Simulation summary

With DFT (r2SCAN), we obtain for C trapped at a vacancy of Ti in TiSi2 (space group Cmcm) (remark: not checked against measurements) a log10 of the vacancies per host atom needed to trap half of the C (100 °C) of -8.7, a log10 of the vacancies per host atom needed to trap half of the C (400 °C) of -5.0 and a log10 of the vacancies per host atom needed to trap half of the C (800 °C) of -3.2.
Calculations on Nb (space group Im-3m) (in shear on (110) along [1-10], other stresses relaxed) with DFT (r2SCAN) (remark: past the first instability in r2SCAN) yield a distance between the Nb-Nb neighbours that the load stretches most (at 22.8% shear strain) of 3.697 Å and a distance between the Nb-Nb neighbours that the load stretches most (at 24.5% shear strain) of 3.731 Å.
Calculations on a Tc atom occupying a Si lattice site in zinc-blende SiGe (an ordered alloy, in its lowest form at each charge) with DD-r2SCAN (remark: not checked against measurements) yield a relaxation volume (charge 0) of 2.8 Å³, a slope of the formation energy with tensile biaxial strain in the (001) plane (charge 0, minimum over orientations) of -27 meV/%, a slope of the formation energy with tensile biaxial strain in the (001) plane (charge 0, maximum over orientations) of -5 meV/%, a slope of the formation energy with tensile strain under uniaxial stress along [110] (charge 0, minimum over orientations) of -13 meV/% and a slope of the formation energy with tensile strain under uniaxial stress along [110] (charge 0, maximum over orientations) of -3 meV/%.
Calculations on a Li atom occupying a C lattice site in orthorhombic Si2CN4 (space group Aea2, #41) (with chemical potentials relative to the elements of -1.95 eV for Li and 0 eV for C) with r2SCAN with HSE06 band edges (remark: the host itself is unstable; the chemical potentials are unsure; not converged with the cell's size; not checked against measurements) yield a formation energy with Fermi level at valence band top (charge +2) of 0.23 eV, a formation energy with Fermi level at valence band top (charge +1) of 2.33 eV and a formation energy with Fermi level at valence band top (charge 0) of 5.19 eV.